* RbC8 [P6/mmm], +2% biaxial strain in the (0001) plane, other dimensions held: DFT (PBEsol) (remark: doubtful) strain energy 20.02 meV atom⁻¹
* monoclinic Mn2OS [#11], -2.4% (100) biaxial strain, out-of-plane dimension fixed: SevenNet-l3i5 (machine-learned potential) (remark: doubtful: it relaxed to a cell whose proportions differ from the given one's by over 8%) strain energy 11.47 meV atom⁻¹, mean in-plane stress σ∥ (positive = tensile) -4.796 GPa
* monoclinic Ge2SnSiO8 [#6], +1% (001) biaxial strain, out-of-plane dimension fixed: rigid-ion Morse (force field) strain energy 3.723 meV atom⁻¹, mean in-plane stress σ∥ (positive = tensile) 6.004 GPa
* rhombohedral Al2PAs [#160], -3.6% isotropic strain within the (11-20) plane: GFN1-xTB (tight binding) strain energy 23.20 meV atom⁻¹, mean in-plane stress σ∥ (positive = tensile) -4.828 GPa
* CdHg3Te4 [P-4m2], +4.5% shear strain between [100] and [001]: DFT (PBEsol) strain energy 4.000 meV atom⁻¹, τ 0.879 GPa
* cubic perovskite BaTiO3, -0.8% isotropic strain within the (001) plane: PET-MAD-S 1.6 (machine-learned potential) strain energy 1.750 meV atom⁻¹, mean in-plane stress σ∥ (positive = tensile) -2.786 GPa
* TiReS4, two-dimensional (2D) nanosheet, biaxial in-plane strain ε = -0.75%: CHGNet 0.3.0 (machine-learned potential) strain energy 1.546 meV atom⁻¹, average in-plane stress σ2D (+ tensile, − compressive) -0.705 N/m
* columbite TiO2, -1.5% strain along [001], no Poisson relaxation: GFN1-xTB (tight binding) strain energy 1.956 meV atom⁻¹, σ_uniaxial (tensile > 0) -4.662 GPa